Computed values

At the rev-vdW-DF2//r2SCAN+rVV10 level, TiI4 adsorbed on fluorinated monoclinic HfO2(-111), with 18.3 F per nm² (coverage 0.76 per nm², intact) (remark: not checked against measurements; the surface is metastable, as it has a lower form; a bond of the surface opens) shows a ΔE_ads (negative means binding) of -0.46 eV. At the PBEsol level, the band of the torsion of OH bonded to Si (one mode per cell) at the reacting site before the step O-H* + Hf(NEtMe)4 → O-Hf(NEtMe)3* + HNEtMe on amorphous SiO2 with 4.1 OH per nm² (1.5 nm² cell) (remark: such values missed their lab check in r2SCAN+rVV10; one small patch, and a learned potential made the glass; less sure, as it couples to atoms that were held) shows a harm. freq. of 566 cm^-1.